First-principles data

H in place of one Ti atom 2.2 Å below the TiN(100) surface (H sits at the side of the vacancy, whose formation is included) was studied in r²SCAN+rVV10 on rescaled rev-vdW-DF2 geometries (remark: the same calculation in rev-vdW-DF2 missed its lab check on pure metals), where its substitution energy (H taken from gaseous ½ H2, Ti returned to solid Ti) equals 3.22 eV.

C on O's site next to C on O's site in HfO2 (space group Pca21) (charge +1, spin 1/2, on the O site with 4 Hf at a mean 2.18 Å and the O site with 4 Hf at a mean 2.18 Å, about C1 symmetry, nucleus: O with 3 Hf at 2.05 to 2.12 Å, 2.7 Å from the atom with the most spin) was studied in HSE (remark: the electron may be partly the host's own), where its isotropic ¹⁷O hyperfine coupling a equals -8.68 MHz, its axial ¹⁷O hyperfine coupling b (A∥ = a + 2b) equals -4.03 MHz, its quadrupole coupling eQVzz/h of ¹⁷O equals 1.43 MHz, its field-gradient asymmetry η equals 0.57, its net spin on the atom (in its Voronoi cell) equals 0.029 electrons and its net s spin on the atom (in its PAW sphere) equals 0.001 electrons.

Within r²SCAN, an O atom (bonded to 1 In, 1 Ga and 1 Zn; 3.07 Å from the defect) at interstitial H (charge +1; as a hydroxyl; nearest metals Zn at 2.5 Å, Zn at 2.5 Å, In at 2.6 Å, In at 2.7 Å and In at 2.8 Å) in amorphous multicomponent oxide with In, Ga and Zn cations in a mole ratio of 1:3:2 (remark: not checked against measurements; a learned potential made the glass; without the cell's charged background, about 0.2 eV higher per unit of positive charge; with the core hole its sign may differ) is found to have an initial-state O 1s binding-energy shift (relative to its element's mean in the defect-free film) of -0.20 eV and an initial-state O 1s binding-energy shift (relative to the same atom without the defect) of 0.11 eV.

an O vacancy near the interface of Al2O3 on As-terminated In0.5Ga0.5As(001) (1.3 Å into the amorphous Al2O3 from interface 2, the lower As-terminated (001) face of In0.5Ga0.5As against Al2O3, at a site bonded to 3 Al, Fermi level at the VBM of In0.5Ga0.5As, against O2 molecules) was studied in HSE (remark: one site in one model; includes a wider rearrangement of the stack; not checked against measurements), where its formation energy (charge +1) equals 5.81 eV.